[BEEF-vdW] Zr2Ti2Nb2Ni9 in P1 (remark: doubtful: it includes the strain energy of another functional's geometry): mixing enthalpy with respect to Cm Ti₂Nb₄Ni₉ and Cm Zr₄Ti₂Ni₉ = 5.797 meV per atom
[BEEF-vdW] Zr₃Ti₂NbNi₉ intermetallic in Cm, #8 (remark: doubtful: it includes the strain energy of another functional's geometry): mixing enthalpy with respect to Cm Ti₂Nb₄Ni₉ and Cm Zr₄Ti₂Ni₉ = 4.787 meV per atom